Simulation summary

[AM05] YSc2AlN4 (space group Pm, #6) (remark: doubtful: it includes the strain energy of another functional's geometry): ΔHf = -1.7 eV/atom
[WC] Sr4Zr3PbO12 (space group Im-3m, #229): ΔHf = -2.9 eV/atom
[MS2] Ca4Ni (space group Pm-3m, #221): ΔHf = 0.1 eV/atom
[PET-OMAD-S (machine-learned potential)] HgZn3S3Se (space group P3m1, #156): ΔHf = -0.6 eV/atom
[r2SCAN] Sr3CaMg2 (space group P4/mmm, #123): ΔHf = 0.0 eV/atom
[optB86b-vdW] Au3In (space group Pm-3m): ΔHf = -0.1 eV/atom
[LDA] Fe2PbO4 spinel (remark: not the ground state; doubtful: it includes the strain energy of another functional's geometry): ΔHf = -1.3 eV/atom
[HSE06] YSc3P4 (space group Pm-3m) (remark: doubtful: it includes the strain energy of another functional's geometry): ΔHf = -1.7 eV/atom
[PBEsol] Pd2Si3 (space group P63/mmc, #194): ΔHf = -0.4 eV/atom
[LDA] YSc4InN6 (space group P-3m1, #164): ΔHf = -1.9 eV/atom
[r2SCAN] SrAu2AgZn2 (space group P-3m1, #164): ΔHf = -0.5 eV/atom
[PBEsol] Mo2RuNi (space group Pmmm, #47): ΔHf = 0.0 eV/atom
[r²SCAN+D3(BJ)] orpiment (As2S3) (space group P21/c): ΔHf = -0.2 eV/atom [experiment: formation enthalpy -22.156 kcal/mol (orpiment, 298 K)]
[SevenNet-l3i5 (machine-learned potential)] GaGe2Sb (space group I-42d, #122): ΔHf = 0.0 eV/atom
[LDA] TiMoN2 (space group I41/amd) (remark: doubtful: it includes the strain energy of another functional's geometry): ΔHf = -1.3 eV/atom
[r²SCAN+rVV10] PbGeSi (space group C2/m, #12): ΔHf = 0.2 eV/atom